crystal, theory, surface free energy [J/m^2], chemical potential Δμ at clearing [eV], surface stress (mean) [N/m], separation from the nearest phase boundary [eV], ΔE_seg [eV]
Sb in Si(001) in the presence of Br (Δμ = −0.47 eV), VASP (PBE), 0.773, -0.938, -0.0959, 0.43, -1.66